Simulation summary

HfSnPt2S8 (space group P2/m), +2% biaxial strain in the (001) plane, other dimensions held
functional: r2SCAN
density of states within about 0.4 eV of the Fermi level: 0.195 states/eV per atom

monoclinic ZrTaSn₂S₈ (space group P2/m), biaxially strained by -1.2% in the (100) plane
functional: r2SCAN+D3(BJ)
density of states within about 0.4 eV of the Fermi level: 0.190 states/eV per atom
energy relative to the unstrained cell: 1.842 meV/atom
mean in-plane stress, positive in tension: -1.062 GPa

orthorhombic Rh₃Co₁₃ (space group Cmm2), biaxially strained by +2% in the (010) plane
functional: r2SCAN
density of states within about 0.4 eV of the Fermi level: 0.883 states/eV per atom
spin polarisation near the Fermi level: -58.02 %
largest spin moment on one atom: 1.966 μB

monoclinic RhNiSi₃Ge (space group Cm)
functional: PBEsol
remark: doubtful: the average over energy may be far from the value at the Fermi level itself, and can even change the other way
density of states within about 0.4 eV of the Fermi level: 0.269 states/eV per atom